Simulation summary

| crystal | symmetry | system | functional | remark | total magnetic moment per cell [Bohr magnetons] |
|---|---|---|---|---|---|
| hexagonal titanium molybdenum tantalum sulfide (TiMo2TaS8) | No. 187 | molybdenum-site rhenium, 1/6 substitution | r2SCAN+rVV10 | doubtful | 0.768 |